Simulation summary

Cl on Te's site next to a vacancy of Cd in zinc-blende CdTe (F-43m) (charge -1, C3v symmetry) was studied in RPBE at r2SCAN's lattice, where its mean Cl–Cd distance over 3 neighbors of the defect Cl atom in a 64-site cell with one k-point equals 2.773 Å.